DFT results

AlMe2Cl adsorbed on amorphous Al2O3 with 7.2 OH per nm², molecular adsorption, coverage 0.90 nm⁻² by RPA@PBEsol//r²SCAN+rVV10 (remark: not checked against measurements; one small patch, and a learned potential made the glass; counts from the monomer, though the vapour can be largely dimers; the surface is metastable, as it has a lower form; a bond of the surface opens) -> energy of adsorption, negative when adsorption is favorable -2.01 eV
Al(OiPr)3 adsorbed on bare Cu(111), coverage 0.67 per nm², intact by r²SCAN+rVV10 (remark: this method missed its lab check; counts from the monomer, though the vapour can be largely dimers) -> energy of adsorption, negative when adsorption is favorable -2.27 eV
SH on the (101) face of low-cristobalite SiO2 bearing 4.9 single silanol groups per nm², molecular adsorption, coverage 0.61 nm⁻² by HSE06-D3//r²SCAN+rVV10 (remark: the same calculation in r2SCAN+rVV10 missed its lab check) -> energy of adsorption, negative when adsorption is favorable -0.44 eV
HNEtMe adsorbed on hydroxylated monoclinic ZrO2(-111), with 4.5 bridging OH per nm², molecular adsorption, coverage 0.75 nm⁻² by r²SCAN+rVV10 (remark: not checked against measurements) -> energy of adsorption, negative when adsorption is favorable -1.36 eV
WCl6 on an unpassivated Si(100) wafer surface, p(2×2) with buckled dimers, molecular adsorption, coverage 0.85 nm⁻² by HSE06-D3//r²SCAN+rVV10 (remark: the same calculation in r2SCAN+rVV10 missed its lab check; partly dissociated, with a bond stretched by over 18%; at best metastable, as a reacted form is lower in r2SCAN+rVV10) -> energy of adsorption, negative when adsorption is favorable -4.04 eV
pyridine adsorbed on hydroxylated monoclinic HfO2(-111), with 2.3 terminal OH and 2.3 bridging OH per nm², molecular adsorption, coverage 0.76 nm⁻² by RPA+rSE@PBEsol//r²SCAN+rVV10 (remark: not checked against measurements) -> energy of adsorption, negative when adsorption is favorable -1.47 eV
CH3CH2NHCH3 adsorbate on Ni(111) by optB88-vdW//rev-vdW-DF2 (remark: the same calculation in rev-vdW-DF2 missed its lab check) -> Ead (negative = bound) -1.29 eV, formation energy relative to CH4(g), NH3(g) and H2(g) 1.14 eV
RuCp2 adsorbed on Ge(100)-(2×1), with one Cl on each dimer atom, coverage 0.78 per nm², intact by RPBE-D3//r²SCAN+rVV10 (remark: not checked against measurements; the gap nearly closes, so it's sensitive to the cell and method) -> energy of adsorption, negative when adsorption is favorable -0.51 eV
Si3H8 on the Ni/Si-terminated (111) facet of NiSi after preadsorption of 1.9 Cp rings per nm², periodic surface cell of 1.54 square nanometres by rev-vdW-DF2 (remark: this method missed its lab check on clean surfaces) -> Ead (negative = bound) -0.59 eV
NMe3 adsorbed on TiN(111), with a full layer of NH in the places of the next N, molecular adsorption, coverage 1.08 nm⁻² by r²SCAN+rVV10 (remark: not checked against measurements; an idealized termination) -> energy of adsorption, negative when adsorption is favorable -0.44 eV
SiHI3 adsorbed on Si/Ti-terminated C54-TiSi2(131) (axes a < b < c) by optB88-vdW//rev-vdW-DF2 (remark: the same calculation in rev-vdW-DF2 missed its lab check; an adsorbate has partly split; some starts fell apart, so it may be short-lived) -> Ead (negative = bound) -2.60 eV, formation energy relative to HI(g), SiH4(g) and H2(g) -4.66 eV
O3 adsorbed on Si0.5Ge0.5(100)-(2×1), with one Cl on each dimer atom, coverage 0.82 per nm², intact by rev-vdW-DF2//r²SCAN+rVV10 (remark: not checked against measurements; one random arrangement of the alloy; at best metastable, as a reacted form is lower in r2SCAN+rVV10; a bond of the surface opens) -> energy of adsorption, negative when adsorption is favorable -1.28 eV
H2S/InP(110), clean surface, molecular adsorption, coverage 0.68 nm⁻² by rev-vdW-DF2//r²SCAN+rVV10 (remark: the same calculation in r2SCAN+rVV10 missed its lab check) -> energy of adsorption, negative when adsorption is favorable -0.79 eV
atomic O adsorbed on bare Pd(111), coverage 0.95 per nm² by RPA@PBEsol//r²SCAN+rVV10 -> energy of adsorption, negative when adsorption is favorable -3.70 eV
BuPO3H2 adsorbed on amorphous Si2N2O with 1.7 NH2, 3.4 OH and 3.4 NH per nm², molecular adsorption, coverage 0.85 nm⁻² by rev-vdW-DF2//r²SCAN+rVV10 (remark: not checked against measurements; one small patch, and a learned potential made the glass; the surface is metastable, as it has a lower form) -> energy of adsorption, negative when adsorption is favorable -1.49 eV
SiF2 adsorbed on bare Ir(111), coverage 0.98 per nm², intact by vdW-DF2 (remark: the same calculation in r2SCAN+rVV10 missed its lab check) -> energy of adsorption, negative when adsorption is favorable -2.27 eV
atomic I adsorbed on Si-terminated ZrSi2(021) (axes c < a < b) by RPBE//rev-vdW-DF2 (remark: the same calculation in rev-vdW-DF2 missed its lab check) -> Ead (negative = bound) -2.42 eV, E_form using HI gas and H2 gas as references -1.39 eV
adsorbed SiClI3 on silicon-terminated MoSi2(10-11) (hexagonal polymorph) by RPBE//rev-vdW-DF2 (remark: the same calculation in rev-vdW-DF2 missed its lab check) -> Ead (negative = bound) 0.32 eV, formation energy ΔEf with respect to gaseous HCl, SiH4, HI and H2 -2.08 eV
Al(CH3)F2 adsorbed on Al-terminated Al3Ta(110) by rev-vdW-DF2 (remark: this method missed its lab check) -> Ead (negative = bound) -2.08 eV, formation energy w.r.t. Al(s) + CH4(g) + HF(g) + H2(g) -4.14 eV
B2H6/fluorinated β-Ga2O3(010) (F_t 2.9 nm⁻², F_br 8.7 nm⁻²), molecular adsorption, coverage 0.73 nm⁻² by RPBE-D3//r²SCAN+rVV10 (remark: not checked against measurements; the surface is metastable, as it has a lower form) -> energy of adsorption, negative when adsorption is favorable -0.44 eV
AlCl3/Cl-covered GaN(0001), 3 Cl per 4 top Ga, molecular adsorption, coverage 0.95 nm⁻² by r²SCAN+rVV10 (remark: not checked against measurements; the slab has an unscreened polarization field; counts from the monomer, though the vapour can be largely dimers) -> energy of adsorption, negative when adsorption is favorable -0.58 eV
HfCp2Cl2 adsorbed on bare α-MoO3(010), molecular adsorption, coverage 0.77 nm⁻² by RPBE-D3//r²SCAN+rVV10 (remark: not checked against measurements; the gap nearly closes, so it's sensitive to the cell and method) -> energy of adsorption, negative when adsorption is favorable -0.52 eV
Ru(EtCp)2 adsorbed on Ru(0001) precovered with 7.5 NH per nm², periodic surface cell of 1.59 square nanometres by RPBE//rev-vdW-DF2 (remark: the same calculation in rev-vdW-DF2 missed its lab check on clean surfaces) -> Ead (negative = bound) 0.43 eV
HCl on fluorinated bixbyite In2O3(111) (10.1 F/nm²), molecular adsorption, coverage 0.56 nm⁻² by HSE06-D3//r²SCAN+rVV10 (remark: not checked against measurements; one of several forms of this termination; at best metastable, as a reacted form is lower in r2SCAN+rVV10) -> energy of adsorption, negative when adsorption is favorable -0.41 eV
SiH3Cl adsorbed on Si-terminated NiSi2(111) precovered with 2.6 dmap per nm², 1.54 nm² cell, dmap: 1-dimethylamino-2-propoxide by optB88-vdW//rev-vdW-DF2 (remark: the same calculation in rev-vdW-DF2 missed its lab check on clean surfaces; an adsorbed state may be short-lived) -> Ead (negative = bound) -0.65 eV
CH3CH2CH2CH3 adsorbed on Al/Rh-terminated RhAl(110) by r²SCAN+rVV10//rev-vdW-DF2 (remark: the same calculation in rev-vdW-DF2 missed its lab check) -> Ead (negative = bound) -0.60 eV, E_form using CH4 gas and H2 gas as references 1.61 eV
CH3C(CH3)NH on Si-terminated TaSi2(10-12) by rev-vdW-DF2 (remark: this method missed its lab check) -> Ead (negative = bound) -1.77 eV, formation energy relative to CH4(g), NH3(g) and H2(g) 1.36 eV
CH3 adsorbed on the Rh(111) surface with 6.0 preadsorbed CH3 per nm², periodic surface cell of 1.01 square nanometres by optB88-vdW//rev-vdW-DF2 (remark: the same calculation in rev-vdW-DF2 missed its lab check on clean surfaces) -> Ead (negative = bound) -1.85 eV, weakening of adsorption relative to the clean surface (positive if weaker) 0.14 eV
adsorbed AlBr2I on Al/Sc-terminated Al3Sc(111) by RPBE//rev-vdW-DF2 (remark: the same calculation in rev-vdW-DF2 missed its lab check; some starts fell apart, so it may be short-lived) -> Ead (negative = bound) -1.22 eV, formation energy w.r.t. Al(s) + HBr(g) + HI(g) + H2(g) -4.05 eV
SiH4 adsorbate on a substrate-free MoSe2 monolayer, molecular adsorption, coverage 0.66 nm⁻² by r²SCAN+rVV10 (remark: not checked against measurements) -> energy of adsorption, negative when adsorption is favorable -0.18 eV
adsorbed CH3CH2CH3 on Hf/N-terminated HfN(100) by r²SCAN+rVV10//rev-vdW-DF2 (remark: the same calculation in rev-vdW-DF2 missed its lab check; the program warned about an electronic state) -> Ead (negative = bound) -0.55 eV, E_form using CH4 gas and H2 gas as references 0.96 eV
AlCl2I adsorbed on Al/Co-terminated CoAl(110) by r²SCAN+rVV10//rev-vdW-DF2 (remark: the same calculation in rev-vdW-DF2 missed its lab check; a pose with a barely broken bond is lower; some starts fell apart, so it may be short-lived; the slab's lower magnetic state isn't used) -> Ead (negative = bound) -2.58 eV, formation energy w.r.t. Al(s) + HCl(g) + HI(g) + H2(g) -5.60 eV